DFT results

1. spinel In2MgO4(310) (Fd-3m): DFT-r2SCAN (remark: may be polar) surface energy γ 1.45 J/m²
2. ordered In0.2Al0.8Sb(210) (I-4): r²SCAN+rVV10 surface energy γ 0.72 J/m²
3. CuNaSi(101) (Pnma): DFT-r2SCAN surface energy γ 0.55 J/m²
4. Cd8Mg2Sb3As17(11-2) (C2): r²SCAN+rVV10 (remark: may be polar) surface energy γ 0.68 J/m²
5. PtTe (R-3m), (0001) surface: DFT-r2SCAN surface energy γ 0.14 J/m²
6. wurtzite FeN(11-20), without spin polarization: DFT-PBEsol surface energy γ 1.64 J/m²
7. Be4Cu3Rh(211) (Im-3m): DFT-r2SCAN surface energy γ 2.17 J/m²
8. Ta2NbB2 (Cmmm), (131) surface: DFT-r2SCAN surface energy γ 3.36 J/m²
9. ordered Sn0.8Si0.2Te(10-17) (R3m): r²SCAN+rVV10 surface energy γ 0.36 J/m²
10. SOF7B(01-15) (R3m): r²SCAN+rVV10 (remark: perhaps lowered by a distortion) surface energy γ 0.35 J/m²
11. ordered GaSb0.75As0.25(211) (I-42m): DFT-r2SCAN surface energy γ 0.65 J/m²
12. In16O17 (I-4m2), (100) surface: DFT-r2SCAN surface energy γ 0.78 J/m²
13. AlNb5Sb2(100) (I4/mcm): r²SCAN+rVV10 surface energy γ 2.04 J/m²
14. Cu3Al4Si4 (Ibam), (130) surface: DFT-r2SCAN surface energy γ 0.95 J/m²
15. Sn3Pb2Ba8Sb3O24(110) (Pm-3m): DFT-r2SCAN surface energy γ 0.91 J/m²
16. stannite-type HgCu2SiTe4(001): r²SCAN+rVV10 surface energy γ 0.45 J/m²
17. Sn6Tl6ZnCs6(01-12) (R-3): DFT-PBEsol (remark: perhaps lowered by a distortion) surface energy γ 0.12 J/m²
18. Ge4Se3(21-30) (P-31m): DFT-r2SCAN surface energy γ 0.45 J/m²
19. HfSrSe3(20-21) (P6_3/mmc): r²SCAN+rVV10 (remark: perhaps lowered by a distortion) surface energy γ 0.35 J/m²
20. Pb4Zr3TiO12 (Pm), (100) surface: DFT-r2SCAN (remark: may be polar) surface energy γ 1.06 J/m²
21. FeF3 (Pm-3m), (110) surface: r²SCAN+U surface energy γ 0.55 J/m²
22. Zn2GeSiAs4(100) (Pc): DFT-r2SCAN surface energy γ 0.63 J/m²
23. Tl2Pb2Zr2TaNbO12 (Pm), (110) surface: DFT-r2SCAN surface energy γ 0.80 J/m²
24. SiP (C2/m), (201) surface: DFT-r2SCAN surface energy γ 0.79 J/m²
25. HBO2(01-1) (P1): DFT-r2SCAN surface energy γ 0.40 J/m²
26. CdSiAs2(116) (P-42c): r²SCAN+rVV10 surface energy γ 0.76 J/m²
27. AlRe3O12 (Ia-3), (110) surface: DFT-r2SCAN (remark: may be polar) surface energy γ 0.69 J/m²
28. PdMg6O8(100) (Fm-3m): DFT-r2SCAN surface energy γ 1.22 J/m²
29. C40 NbSi2 (P6222), (10-11) surface: DFT-PBEsol surface energy γ 2.17 J/m²
30. Fe2CoTe3(130) (Imm2): DFT-r2SCAN surface energy γ 0.42 J/m²
31. SrGe4O9(02-21) (P321): DFT-r2SCAN surface energy γ 1.12 J/m²
32. Ag2Ti2VO10P(100) (P2_1): r²SCAN+rVV10 surface energy γ 0.68 J/m²